Computed values

Task: estimate the PBEsol result for the (100) surface of ZrSiSe (#129) (thickness t = 9.0 Å).
Answer: workfunction 4.54 eV

Q: What does PBE+D3(BJ) give for a sheet of NbSSe (#160) (3 ML)?
A: The calculated E_gap is 0.00 eV.